LiNbO3 (space group R3c), LiNbO3-type structure, in compression along [10-10], other stresses relaxed
functional: r2SCAN
remark: past the peak, where the crystal may have given way; past the first instability in r2SCAN
length of the most stretched Li–O bond at 22.5% compressive strain: 2.449 Å

lithium tantalate (space group No. 161), LiNbO3-type crystal, [-1100] shear loading on (0001), cell otherwise free to relax
functional: r2SCAN
remark: past the first instability in r2SCAN
length of the most stretched Li–O bond at 17.5% shear strain: 2.492 Å
length of the most stretched Li–O bond at 18.4% shear strain: 2.544 Å
length of the most stretched Li–O bond at 19.2% shear strain: 2.601 Å
length of the most stretched Li–O bond at 21% shear strain: 2.734 Å
length of the most stretched Li–O bond at 24.5% shear strain: 2.870 Å